amorphous InGaZnO4 of low density (4.75 g/cm³), O atom (bonded to 1 In and 2 Ga; 3.07 Å from the defect) at interstitial H (charge -1; as H on metal; nearest metals Zn at 1.7 Å, In at 2.2 Å, In at 2.2 Å, Ga at 2.9 Å and In at 3.3 Å) / HSE06 on r²SCAN geometries (remark: such values missed their lab check; a learned potential made the glass; usually not the lowest form at this charge; includes a lasting rearrangement of the glass) / quadrupole coupling C_Q of ¹⁷O 6.31 MHz